cubic Be4TeO3 (P-43m) | r2SCAN meta-GGA (remark: doubtful: the cell and its end members may not have kept one structure) | BeTe–BeO mixing energy (F-43m endmembers as reference): 794.9 meV per atom